TASK on r2SCAN geometries run on GaN (P63mc) with Te on 6.25% of the N sites (2.7×10²¹ cm⁻³), periodic array of neutral dopants, at the undoped r2SCAN lattice, no spin-orbit coupling (remark: not checked against measurements; its carriers are neither clearly free nor bound; the valence band edge is ill-defined) finished: energy of the lowest VBM-derived level in the doped crystal relative to the undoped VBM = -0.303 eV, spectral weight carried by the lowest component of the split valence band maximum = 64 %, change in energy with doping of the next-to-lowest level arising from valence band edge splitting = 1.184 eV, SW of the 2nd-lowest VBM sublevel = 26 %
TASK on r2SCAN+rVV10 geometries run on 2H-WS2 (P63/mmc) containing 2.3×10²¹ cm⁻³ substitutional N_S defects (6.25% of S sites), bulk layered host at its undoped r2SCAN+rVV10 lattice constants, regularly spaced neutral dopants, without spin-orbit effects (remark: not checked against measurements; its carriers are neither clearly free nor bound; the valence band edge is ill-defined) finished: energy of the lowest VBM-derived level in the doped crystal relative to the undoped VBM = -0.514 eV, spectral weight carried by the lowest component of the split valence band maximum = 42 %, change in energy with doping of the next-to-lowest level arising from valence band edge splitting = 0.840 eV, SW of the 2nd-lowest VBM sublevel = 49 %
HSE06 on r2SCAN geometries run on N-doped Si3Ge (P-4m2, 2.08% of Si sites substituted, 7.5×10²⁰ cm⁻³), ordered alloy, periodic array of neutral dopants, site beside 4 Si, at the undoped r2SCAN lattice, site symmetry m, no spin-orbit coupling (remark: not checked against measurements) finished: doping-induced shift of the lowest level of the split valence band edge (majority spin) = -0.140 eV, majority-spin spectral weight of the lowest VBM sublevel = 13 %, doping-induced energy shift of the second-lowest VBM sublevel, majority spin = -0.087 eV, spectral weight of the second-lowest-energy component of the split valence band maximum in the majority-spin channel = 45 %, shift on doping of the third-lowest level into which the valence band edge splits (majority spin) = 0.134 eV, spectral weight of the third-lowest level into which the valence band edge splits (majority spin) = 30 %
HSE06 on r2SCAN geometries run on P63mc 4H-SiC with 6.25% Ga occupancy of the C sublattice (3.0×10²¹ cm⁻³), ordered array of neutral impurities on hexagonal (h) sites, 4 nearest-neighbor Si, pure host's r2SCAN lattice, local symmetry 3m, spin-orbit coupling neglected (remark: not checked against measurements; another form is close in energy, and other methods may prefer it; the valence band edge is ill-defined) finished: doping-induced shift of the lowest level of the split valence band edge (majority spin) = -0.290 eV, majority-spin spectral weight of the lowest VBM sublevel = 69 %, doping-induced energy shift of the second-lowest VBM sublevel, majority spin = 2.379 eV, spectral weight of the second-lowest-energy component of the split valence band maximum in the majority-spin channel = 21 %
r2SCAN meta-GGA run on zinc-blende SiC (3C, F-43m) with 6.25% Te substitution on the C sublattice (3.0×10²¹ dopants/cm³), neutral dopants in a periodic supercell, undoped r2SCAN lattice parameters, without SOC (remark: not checked against measurements) finished: energy of the lowest VBM-derived level in the doped crystal relative to the undoped VBM = -0.958 eV, spectral weight carried by the lowest component of the split valence band maximum = 19 %, change in energy with doping of the next-to-lowest level arising from valence band edge splitting = 0.172 eV, SW of the 2nd-lowest VBM sublevel = 77 %
LAK on r2SCAN geometries run on F-43m SiGe containing 8.7×10²⁰ cm⁻³ of Ga_Si defects (3.7% of Si sites), ordered alloy, periodically repeated neutral dopants, lattice constants fixed at the undoped r2SCAN values, no SOC (remark: not checked against measurements) finished: energy of the lowest VBM-derived level in the doped crystal relative to the undoped VBM = -0.695 eV, spectral weight carried by the lowest component of the split valence band maximum = 7 %, change in energy with doping of the next-to-lowest level arising from valence band edge splitting = 0.163 eV, SW of the 2nd-lowest VBM sublevel = 92 %
HSE06 on r2SCAN geometries run on R3m InGaZnO4 with 2.78% of the O atoms replaced by Se (1.4×10²¹ cm⁻³), crystal with Ga and Zn in separate layers, periodic array of neutral dopants, site beside 1 Ga and 3 Zn, at the undoped r2SCAN lattice, site symmetry m, no spin-orbit coupling (remark: not checked against measurements; another form is close in energy, and other methods may prefer it; the valence band edge is ill-defined) finished: energy of the lowest VBM-derived level in the doped crystal relative to the undoped VBM = -0.210 eV, spectral weight carried by the lowest component of the split valence band maximum = 50 %, change in energy with doping of the next-to-lowest level arising from valence band edge splitting = 0.794 eV, SW of the 2nd-lowest VBM sublevel = 27 %
TASK on r2SCAN geometries run on P-4m2 Si3Ge doped with 1.5×10²¹ cm⁻³ In (12.5% of the Ge sites), ordered alloy, periodically repeated neutral dopants, lattice constants fixed at the undoped r2SCAN values, no SOC (remark: not checked against measurements) finished: energy of the lowest VBM-derived level in the doped crystal relative to the undoped VBM = -0.962 eV, spectral weight carried by the lowest component of the split valence band maximum = 11 %, change in energy with doping of the next-to-lowest level arising from valence band edge splitting = 0.313 eV, SW of the 2nd-lowest VBM sublevel = 86 %